- bcc W Σ3 (111)[1-10] symmetric tilt grain boundary containing Re solute, replacing the least crowded tungsten atom, one solute atom for every 0.70 nm²: DFT-r2SCAN (remark: this method missed its lab check) segregation energy from a substitutional site in bulk W (negative if bound) -0.25 eV
- the reaction CH3CH2I* → CH3CHI* + H* on Rh(111) precovered with 1.9 acac per nm², 1.57 nm² cell, acac: acetylacetonate: r2SCAN+rVV10//rev-vdW-DF2 (remark: the same calculation in rev-vdW-DF2 missed its lab check on clean surfaces' barriers; the slab's lower magnetic state isn't used; the clean surface's cell may differ in width; the clean surface's value is doubtful) energy of the transition state less that on the clean surface, both relative to the gas 0.69 eV
- a-SiO2 terminated by OH at an areal density of 4.1 nm⁻², band of the C-C stretch of CH bonded to two C (mixed with the bend of CH bonded to two C; the 3rd highest in wavenumber of 4 such; one mode per cell) at the reacting site after the step O-H* + SiPh(OMe)3 → O-SiPh(OMe)2* + MeOH, lateral cell size 1.5 nm²: DFT-PBEsol (remark: such values missed their lab check in r2SCAN+rVV10; one small patch, and a learned potential made the glass; the product may have lower forms) harmonic wavenumber 1284 cm-1
- substrate-free HfO2 film with a thickness of 6 cation layers, cut parallel to the (100) plane of the polar Pca21 crystal, Sc-doped in the outermost cation plane, 2 Hf replaced and 1 O removed per 1×2 cell of 51 Å², no adsorbates, polar axis c: r2SCAN+rVV10 (remark: not checked against measurements) mean change on doping in the bond vectors of cation layer 1 (counted from the face near the dopants) 0.52 Å, mean change on doping in the bond vectors of cation layer 2 (counted from the face near the dopants) 0.12 Å, mean change on doping in the bond vectors of cation layer 3 (counted from the face near the dopants) 0.03 Å, mean change on doping in the bond vectors of cation layer 4 (counted from the face near the dopants) 0.01 Å, mean change on doping in the bond vectors of cation layer 5 (counted from the face near the dopants) 0.01 Å, mean change on doping in the bond vectors of cation layer 6 (counted from the face near the dopants) 0.00 Å
- fluorinated rutile SnO2(110), with 9.3 F per nm², ligand transfer F* + AlCl2(CH3) → Cl* + AlFCl(CH3), which hands Cl to a top Sn atom (originally bonded to 5 O and 1 F), 1.29 nm² cell: r2SCAN+rVV10 (remark: sensitive to the slab's thickness; the product has a lower form) zero-point correction to the reaction energy (from the separated reactants to the separated products) 0.01 eV
- bare tetragonal SrTiO3(001), TiO2-ended, ordered monolayer of the sulfonic acid C18H38O3S (R-SO3H → RSO3* + H*, R = octadecyl, H* on a surface anion): rev-vdW-DF2 (remark: this kind of calculation missed its lab check) packing density with the lowest energy per molecule (out of 2.2, 3.3 and 4.95) 3.30 molecules/nm²
- h-BN (P63/mmc), N on B's site next to N on B's site, at the measured lattice, charge -1, spin 1/2, about C1 symmetry: r2SCAN on HSE06 geometries (remark: a lower, rearranged state exists) net spin on all the B atoms 0.15 electrons, net spin on all the N atoms 0.85 electrons
- gas-phase dissociation MoO2H(iPr-amd)⁻ → Mo(O)H(iPr-amd) + O⁻, iPr-amd: N,N'-diisopropylacetamidinato: ωB97M-V//ωB97X-D3(BJ) (remark: not checked against measurements; a ground state's spin is unsure) dissociation energy at 0 K 5.73 eV
- amorphous In-Ga oxide (In:Ga = 1:1), O atom (bonded to 2 In and 1 Ga at 1.81 to 2.23 Å), defect-free, quenched sample 8: HSE06 on r2SCAN geometries (remark: such values missed their lab check; a learned potential made the glass) quadrupole coupling C_Q of ¹⁷O 4.27 MHz
- rhodium silicide (RhSi) (#62), vacancy-mediated platinum diffusion, substitutional on the Si site, paired with a Si vacancy, b < a < c setting: DFT-r2SCAN Bader charge of Pt (in the lowest state) -0.67 e, magnetic moment of Pt (in the lowest state) 0 μB, relaxation volume (in the lowest state) 1.2 Å³, shortest Pt-Si distance (in the lowest state) 2.41 Å, shortest Pt-Rh distance (in the lowest state) 2.53 Å
- a-GaZnO (Ga:Zn = 1:1), Zn atom (bonded to 4 O; 3.80 Å from the defect) at an O vacancy (charge +2; the missing O was bonded to 3 Ga; nearest metals Ga at 1.8 Å, Ga at 1.8 Å, Ga at 2.3 Å, Zn at 3.3 Å and Zn at 3.4 Å): LAK on r2SCAN geometries (remark: such values missed their lab check; a learned potential made the glass; includes a lasting rearrangement of the glass) quadrupole coupling C_Q of ⁶⁷Zn 12.6 MHz
- the first transition state in the aqueous cleavage of the Mo-O bond of MoO2(OH)-OMoO2OH (a cluster model of MoO3) by two HF, 3 further explicit waters, etchant at 1 mol/L, its parts already together, a path on which the metal first binds the new group; at this point: Mo-F forms: B3LYP-D4/C-PCM magnitude of the imaginary frequency 85 cm-1
- Sb on Ti's site in amorphous TiN, mean over sites: RPBE on r2SCAN geometries (remark: not checked against measurements; a learned potential made the glass) substitution energy (against bulk Sb and bulk Ti) 5.03 eV
- amorphous In-Ga oxide (In:Ga = 1:2), O atom (bonded to 1 In and 2 Ga at 1.83 to 2.12 Å) (the higher in coupling of 2 such), defect-free, quenched sample 3: DFT-r2SCAN (remark: such values missed their lab check; a learned potential made the glass) quadrupole coupling C_Q of ¹⁷O 4.84 MHz, field-gradient asymmetry η 0.13
- Ta2O5 (amorphous, 4.7 surface OH per nm²), surface Ta atom (bonded to 5 O, and to N of the adsorbate; 3.8 Å below the adsorbate-free surface's top heavy atom) beside intact adsorbed aniline, surface coverage 0.79 nm⁻²: r2SCAN on r2SCAN+rVV10 geometries (remark: one small patch, and a learned potential made the glass; the surface is metastable, as it has a lower form) Bader charge of Ta (ground state) 2.92 e, Bader charge of Ta (with the core hole, counting its charge) 2.79 e
- cadmium (Cd) (#194), cleavage on the (0001) plane, cut across the 2.90 Å interlayer gap: DFT-r2SCAN density of broken bonds 39.5 per nm², longitudinal elastic stiffness along the plane's normal 41 GPa
- elementary step SiH3CH3* → SiH2CH3* + H* on CoSi2(111) (Si termination) with PF3 pre-adsorbed at 1.8 per nm², simulation cell of 1.12 nm² in the surface plane: RPBE//rev-vdW-DF2 reverse activation barrier from the separately adsorbed products 1.27 eV, energy of the transition state less that on the clean surface, both relative to the gas 0.15 eV
- clean Ge(100)-p(2×2) with buckled dimers, Ta atom (bonded to 5 Cl, and to Ge of the surface) of intact adsorbed TaCl5, surface coverage 0.78 nm⁻²: HSE06 ΔSCF on r2SCAN+rVV10 geometries (remark: not checked against measurements; less sure, as electrons probably drifted into a level that the hole pulls down; less sure for a transition metal in a compound) core-level Ta 4f7/2 binding-energy shift (relative to Ta bonded to 5 Cl in gaseous TaCl5) -3.23 eV
- the reaction Si2H6* → SiH3SiH2* + H* on Si-terminated tetragonal MoSi2(112) precovered with 1.8 C6H6 per nm², 1.65 nm² cell: r2SCAN+rVV10//rev-vdW-DF2 (remark: the same calculation in rev-vdW-DF2 missed its lab check on clean surfaces' barriers; an adsorbed state may be short-lived; DFT didn't follow the whole path) reverse activation barrier from the separately adsorbed products 1.19 eV
- (P + N)-doped rutile TiO2 (16-f.u. cell, 1 Ti replaced with P, 1 O replaced with N), lowest-energy config. found, stress = 0, SG Cm, ideal rutile axes, a ≤ b: DFT (LDA) (remark: not checked against measurements; the rutile cell is partly reconstructed; the rutile cell can't hold a distortion that may lower it; the cell is polar, so this may be a frozen ferroelectric's response; undoped rutile TiO2 comes out much too soft; includes local shifts around the defects) ionic polarization from formal charges 32.7 μC/cm²
- Ti-doped t-Hf0.5Zr0.5O2 (P42/nmc, 12.5% Ti on cation sites), εxx = εyy = -2% referred to the polar phase's (111) plane, this phase's own lowest-energy orientation, one SQS realization, Hf14Zr14Ti4O64: r2SCAN+rVV10 (remark: not checked against measurements; the tetragonal cell is distorted, and is tetragonal only on average) mean optical permittivity 5.05
- tetragonal (P42/nmc) ZrO2 with Sn on 6.25% of the cation sites, clamped to the polar phase's (111) plane at +2% biaxial strain, in its own lowest orientation, one quasi-random Zr30Sn2O64 cell: HSE06 on r2SCAN+rVV10 geometries (remark: not checked against measurements; the tetragonal cell is distorted, and is tetragonal only on average) highest filled level relative to the polar Pca21 film's (aligned at the anions) -0.12 eV, lowest empty level relative to the polar Pca21 film's (aligned at the anions) 0.25 eV
- a-InGaZnO (In:Ga:Zn = 5:1:3), O atom (neighbours Ga at 1.82 Å (which has 4 O), Zn at 1.99 Å (4 O), In at 2.10 Å (5 O); 2.57 Å from the defect) at an O vacancy (charge +2; the missing O was bonded to 2 In and 1 Ga; nearest metals In at 1.4 Å, In at 2.5 Å, Zn at 2.9 Å, Ga at 3.0 Å and Zn at 3.3 Å), broadened by 1 eV, energy scale aligned to the experimental peak of ZnO: r2SCAN with a full core hole (remark: not checked against measurements; a learned potential made the glass; includes a lasting rearrangement of the glass) peak cross-section of the O K-edge absorption (1st of 4 peaks) 1.01 Mb, peak cross-section of the O K-edge absorption (2nd of 4 peaks) 0.82 Mb, peak cross-section of the O K-edge absorption (3rd of 4 peaks) 0.55 Mb, peak cross-section of the O K-edge absorption (4th of 4 peaks) 0.48 Mb
- a-InGaZnO (In:Ga:Zn = 2:1:1), O atom (bonded to 1 In, 1 Ga and 1 Zn; 3.13 Å from the defect) at interstitial H (charge +1; as a hydroxyl; nearest metals Ga at 2.3 Å, In at 2.6 Å, In at 2.8 Å, Ga at 3.1 Å and In at 3.2 Å): LAK on r2SCAN geometries (remark: such values missed their lab check; a learned potential made the glass; includes a lasting rearrangement of the glass) quadrupole coupling C_Q of ¹⁷O 4.63 MHz
- gaseous MoCl4(thf)2, name: tetrachlorobis(tetrahydrofuran)molybdenum: PBE0-D3(BJ)//ωB97X-D3(BJ) (remark: the singlet is spin-contaminated, so the true gap is probably about twice this) electronic energy of the singlet relative to the triplet 0.30 eV
- (0001)-oriented β-Si3N4 with a mixed surface termination of F (6.0 per nm²) and NH (6.0 per nm²), ligand transfer F* + SiCl(CH3)3 → Cl* + SiF(CH3)3, which hands Cl to a top Si atom (originally bonded to 3 N and 1 F), lateral cell area of 1.50 nm²: r2SCAN+rVV10 Bader charge of the reacting F atom at the transition state -0.92 e, Bader charge of the reacting Cl atom at the transition state -0.73 e
- gallium arsenide (GaAs) (#216), N on As's site at the As core of the 30° Shockley partial, Burgers vector 1/6⟨112⟩, line along ⟨110⟩, glide plane (111), core structure: glide set, with its core atoms paired along the line, one defect per 16.0 Å of line: HSE06 on r2SCAN geometries (remark: not checked against measurements; includes the potential of a charged line, which depends on the cell) transition level above the bulk valence band (0/-2, at the core) 0.68 eV
- wurtzite gallium nitride, pair made of interstitial nitrogen and a substitutional iron impurity at the gallium site, μ_tot(q = +1) = 3 μB, μ_tot(q = 0) = 4 μB, q = +1 in a metastable atomic configuration: DFT-r2SCAN (remark: may be a broken-symmetry spin state; such values missed their lab check) relaxation energy (charge +1, from the geometry of charge 0) 0.51 eV, Huang Rhys factor (charge +1, from the geometry of charge 0) 10, effective phonon energy (charge +1, along the +1/0 configuration coordinate) 44 meV, relaxation energy (charge 0, from the geometry of charge +1) 0.54 eV, Huang Rhys factor (charge 0, from the geometry of charge +1) 10, effective phonon energy (charge 0, along the +1/0 configuration coordinate) 46 meV
- a-InZnO (In:Zn = 2:1), O atom (bonded to 4 In and 1 Zn at 2.08 to 2.42 Å), defect-free, melt-quenched sample 5: DFT-r2SCAN (remark: such values missed their lab check; a learned potential made the glass) quadrupole coupling C_Q of ¹⁷O 2.53 MHz, field-gradient asymmetry η 0.62
- w-aluminum nitride, substitutional phosphorus impurity at the nitrogen site, overall spin moment 0 μB when the defect charge is +4, 1 μB when it is +3: HISS (remark: it has rearranged away from the named sites; the same atoms are lower as another defect; a lower electronic state was found; an unsure charge correction; such values missed their lab check) relaxation energy (charge +4, from the geometry of charge +3) 1.63 eV, relaxation energy (charge +3, from the geometry of charge +4) 2.84 eV
- cubic Sc2O3 (Ia-3), Al on Sc's site, on the Sc site with 6 O neighbours at a mean 2.12 Å, net spin 0 μB at charge 0 and 1 μB at charge -1: HSE06 + one-dimensional multiphonon theory (remark: from an extrapolated curve; such values missed their lab check badly, and real capture can be far faster) direct multiphonon capture cross-section at 300 K (electron capture at charge 0) 1e-19 cm², direct multiphonon capture cross-section at 150 K (electron capture at charge 0) 2.5e-21 cm², direct multiphonon capture cross-section at 450 K (electron capture at charge 0) 7.3e-19 cm², direct multiphonon capture coefficient at 300 K (electron capture at charge 0) 1.2e-12 cm³/s, activation energy of the capture cross-section near 300 K (electron capture at charge 0) 0.14 eV
- ordered Ga0.125Al0.875N (#8), substitutional lithium impurity at the aluminum site, chemically ordered alloy, 2a site, 4 N neighbors, mean bond length 1.90 Å: DFT-HSE06 distance from the Li atom to its nearest neighbour, N (charge +1) 1.87 Å, displacement of the Li atom from the lattice site (charge +1) 0.12 Å, distance from the Li atom to its nearest neighbour, N (charge 0) 1.89 Å, displacement of the Li atom from the lattice site (charge 0) 0.21 Å, distance from the Li atom to its nearest neighbour, N (charge -1) 1.96 Å, displacement of the Li atom from the lattice site (charge -1) 0.21 Å